First-principles data

Task: estimate the rev-vdW-DF2 result for the surface reaction Al(acac)Cl2(ads) → AlCl2(ads) + acac(ads) on IrAl(110) with Al/Ir termination (acac: acetylacetonate) (remark: this method puts whole depositions too far uphill).
Answer: energy of reaction with all species adsorbed separately 0.51 eV

Q: What does PBEsol + transition-state theory with r²SCAN vibrations give for Al2Ti in Cmmm, no. 65 (0.2 atomic percent excess aluminum, in the setting with a shorter than b) (remark: the same calculation in r2SCAN missed its lab check on diffusion in compounds; a lower path may exist)?
A: The -d ln D/d(1/k_BT) at 300 °C, D being the net-transport (not tracer) diffusivity of Al along a is 3.17 eV, the base-10 logarithm of the net-transport diffusion coefficient of aluminum along [100], as distinct from its tracer value, in cm²/s at 100 °C is -43.0, the base-10 logarithm of the net-transport diffusion coefficient of aluminum along [100], as distinct from its tracer value, in cm²/s at 300 °C is -28.4 and the base-10 logarithm of the net-transport diffusion coefficient of aluminum along [100], as distinct from its tracer value, in cm²/s at 400 °C is -24.2.